compound	space group	system	theory	remark	result
monoclinic ZrO2	P21/c	Ge on Zr's site next to N on O's site, charge +4, at a 3-fold site of O, C1 symmetry, local vibrational mode: the highest of 2, mainly a stretch of O-N	DFT-r2SCAN	-	kinetic energy distribution (KED) fraction for the N atom in the defect 0.56; mode kinetic energy fraction on O at 1.29 Å from the defect's N 0.39; mode kinetic energy fraction on O at 1.35 Å from the defect's N 0.04
gaseous O3	-	name: ozone	binary-encounter-Bethe (BEB) theory on G0W0 levels//ωB97X-D3(BJ)	not checked against measurements; spin-contaminated	electron-impact ionization rate constant (Maxwellian EEDF, T_e = 2 eV) 2.5e-17 m³/s; electron-impact ionization rate constant (Maxwellian EEDF, T_e = 3 eV) 3.2e-16 m³/s; electron-impact ionization rate constant (Maxwellian EEDF, T_e = 5 eV) 2.9e-15 m³/s; electron-impact ionization rate constant (Maxwellian EEDF, T_e = 10 eV) 2e-14 m³/s
regular Si-O bond near the interface of HfO2/nitrided SiO2 on Si(001)	-	1.4 Å into the amorphous SiO2 from interface 2, the first interface of SiO2 with HfO2, total charge 0, reaction: among the atoms of Si-O + a free H atom, a step that breaks Hf-O and Hf-O and forms Hf-O, Hf-O, Hf-O and O-H	DFT-r2SCAN	one path at one site in one model; a more direct path may be much lower; the path may cross electronic states; may include a change elsewhere in the stack; not checked against measurements	forward energy barrier 1.04 eV
amorphous multicomponent oxide with In, Ga and Zn cations in a mole ratio of 3:2:1	-	Ga atom (bonded to 4 O; 2.66 Å from the defect) at interstitial H (charge -1; as a hydroxyl; nearest metals Zn at 2.4 Å, Ga at 2.4 Å, Ga at 2.5 Å, Ga at 2.7 Å and In at 2.9 Å)	LAK on r²SCAN geometries	such values missed their lab check; a learned potential made the glass; metals trap two of the electrons, and in HSE06 such forms are almost never as stable as charge +1; includes a lasting rearrangement of the glass	gallium-71 quadrupolar coupling C_Q 19.8 MHz